Calculated properties

the (0 1 0) Ga₅AlN₃Sb₃ surface (space group Cm, #8) (11.1 Å film) was studied in TASK, where its electron affinity equals 3.37 eV. LiZrSe₂ (space group P3̄m1, #164) was studied in r2SCAN+SOC, where its calculated band gap equals 0.00 eV. CoRhNi4Al8 (space group P2/m) was studied in r²SCAN, where its density equals 5.533 g/cm³, its mean distance to the nearest neighbour equals 2.422 Å, its lattice constant a equals 6.912 Å, its lattice constant b equals 4.036 Å, its lattice constant c equals 7.000 Å and its β of the conventional cell equals 109.7 °. A neutral vacant sulfur site (Va_{S}) (site 1 of 2) in BaLaMn₂S₅ (space group P4/mmm, #123) (36-atom cell) was studied in HSE06 (remark: not the ground state), where its density of states within about 0.4 eV of the Fermi level equals 0.027 states/eV per atom, its spin polarisation near the Fermi level equals 99.56 %, its net spin moment of the cell equals 38 μB and its largest spin moment on one atom equals 4.405 μB. A neutral vacant tantalum site (Va_{Ta}) in TaNb₅As₃P₃ (space group Imm2, #44) (48-atom cell) was studied in r2SCAN+SOC, where its density of states within about 0.4 eV of the Fermi level equals 0.360 states/eV per atom. Within r²SCAN, a neutral Zn vacancy in HfNbZn2 (space group P4/mmm) (32-atom cell) is found to have a mean outward shift of the defect site's first shell of neighbours of -0.013 Å and a largest shift of a host atom of 0.099 Å. the (101̄0) Ti₂TaZn₆ surface (space group P6/mmm, #191) (18.9 Å film) was studied in PBEsol, where its density of states within about 0.2 eV of the Fermi level equals 0.903 states/eV per atom. the (112̄0) BaAuGe surface (space group P6̄m2, #187) (11.1 Å film) was studied in PBEsol, where its work function equals 3.34 eV. A neutral vacant tantalum site (Va_{Ta}) in TiTaNbIr (space group F4̄3m, #216) (32-atom cell, from the pure elements) was studied in r2SCAN-L (remark: doubtful: it includes the strain energy of another functional's geometry), where its formation energy equals 2.79 eV. Within HSE03, a (11-20) film of Hf2ZnN (about 10 Å thick (on the ordered crystal's own axes)) is found to have a calculated band gap of 0.00 eV. Within r2SCAN-L, ordered Zr₀.₅Ti₀.₅MoC₂ (space group C2/m, #12) is found to have a calculated band gap of 0.00 eV. Within PBEsol, a neutral Al vacancy (site 5 of 5) in InGa2Al5N8 (space group P3m1) (64-atom cell, from the pure elements) is found to have a formation energy of 8.62 eV. The (10-10) surface of Au2Ag7 (space group P-62m) (20.6 Å film) was studied in HSE06, where its calculated band gap equals 0.00 eV. Within BEEF-vdW, a neutral vacant palladium site (Va_{Pd}) (site 5 of 5) in Pd₁₂CuSb₃ (space group P4/mmm, #123) (32-atom cell, from the pure elements) (remark: doubtful: it includes the strain energy of another functional's geometry) is found to have a formation energy of 0.58 eV. Within r2SCAN+SOC, CaMgLa2 (space group P4/mmm) is found to have a density of states within about 0.4 eV of the Fermi level of 1.134 states/eV per atom. A neutral vacant platinum site (Va_{Pt}) (next to 3 Pt) in La₂Pt₃Sn (space group P6₃/mmc, #194) (36-atom cell) was studied in r²SCAN, where its mean outward shift of the defect site's first shell of neighbours equals -0.221 Å and its largest shift of a host atom equals 0.223 Å. A silver-for-gold substitution (Ag_{Au}) (3-fold site) in Sr₃Au₄Al₂ (space group C2/m, #12) (1 in 12) was studied in OFR2 (remark: doubtful: it includes the strain energy of another functional's geometry), where its substitution energy equals 1.00 eV. Within HSE06, a copper-for-palladium substitution (Cu_{Pd}) (13-fold site) in Pd₃Ge (space group I4/mcm, #140) (1 in 24) is found to have a substitution energy of 0.51 eV. Within PET-MAD-S 1.6+D3(BJ) (machine-learned potential), Li₂CaBr₄ (space group C2/m, #12) is found to have a shear modulus (Hill average) of 6.11 GPa, a Young's modulus (Hill average) of 16.12 GPa, a Poisson's ratio (Hill average) of 0.321, a longitudinal speed of sound in a polycrystal of 2.678 km/s, a transverse speed of sound in a polycrystal of 1.376 km/s and an elastic Debye temperature of 152.1 K. Zr substituting for Sc in ScB4 (space group P4/mbm) (1 in 8) was studied in r²SCAN, where its lattice constant a equals 6.929 Å, its lattice constant c equals 3.905 Å, its mean distance from the doped site to its 18 nearest neighbours equals 2.743 Å and its change in volume per atom equals -0.110 %. the (112̄0) V₄ZnC₂S surface (space group P6̄m2, #187) (6.0 Å film) was studied in LDA, where its calculated band gap equals 0.00 eV. A neutral vacant titanium site (Va_{Ti}) (6-fold site) in Ti₆AuAs₂ (space group P31m, #157) (27-atom cell) was studied in PBEsol, where its density of states within about 0.4 eV of the Fermi level equals 0.900 states/eV per atom. Within r²SCAN, a (110) film of Ba2ZnIn (about 14 Å thick, with Sr for the outermost Ba) is found to have a work function of 2.95 eV. The (10-11) surface of Ir2PdSn4 (space group R-3m) (10.8 Å film) was studied in vdW-DF, where its density of states within about 0.2 eV of the Fermi level equals 0.578 states/eV per atom. Within MACE-MPA-0 (machine-learned potential), a neutral interstitial boron atom (Bᵢ) in YbSi₃ (space group I4/mmm, #139) (64-atom cell, Yb-rich) is found to have a formation energy of 0.98 eV. C substituting for N (site 6 of 6) in HfZr4TiN6 (space group P4mm) (1 in 24) was studied in HSE06, where its density of states within about 0.4 eV of the Fermi level equals 0.288 states/eV per atom. A hafnium-for-calcium substitution (Hf_{Ca}) (site 2 of 3) in breyite (CaSiO₃) (space group P1̄, #2) (1 in 6) was studied in r²SCAN (remark: doubtful: two programs disagree under PBEsol), where its largest spin moment on one atom equals 0.783 μB. CuZnO2 (space group P3m1) was studied in WC (remark: doubtful: it includes the strain energy of another functional's geometry), where its formation energy equals -0.90 eV per atom. VTeSe4 (space group C2/m) was studied in rVV10, where its density of states within about 0.2 eV of the Fermi level equals 0.389 states/eV per atom, its spin polarisation near the Fermi level equals 73.09 %, its shear modulus (Hill average) equals 14.63 GPa, its Young's modulus (Hill average) equals 38.59 GPa, its largest spin moment on one atom equals 1.325 μB and its Poisson's ratio (Hill average) equals 0.319. A neutral Te-on-Zn antisite (site 2 of 2) in HgZnTe2 (space group C222) (24-atom cell, from the pure elements) was studied in PBEsol (remark: doubtful: it relaxed to a cell whose proportions differ from the given one's by over 8%), where its formation energy equals 2.21 eV. Within HSE12, the (100) surface of YRh2Zn2 (space group P4/mbm) (14.4 Å film) (remark: doubtful: it includes the strain energy of another functional's geometry) is found to have a surface energy of 1.77 J/m². Zr5Ta3Co2Ni2 (space group Cm) was studied in r²SCAN, where its density equals 10.02 g/cm³, its mean distance to the nearest neighbour equals 2.619 Å, its lattice constant a equals 8.999 Å, its lattice constant b equals 5.177 Å, its lattice constant c equals 8.782 Å and its β of the conventional cell equals 90.57 °.